Calculated properties

Formula, Space group, Case, Functional, Computed VBM–CBM gap [eV], lab value
Al2GaP3, I-4m2, -, HSE06@PBE, 2.3, -
B3 beryllium telluride, -, -1% [111] uniaxial strain, GW (G0W0 from PBEsol), 2.6, unstrained BeTe (F-43m): band gap 2.8 eV (indirect)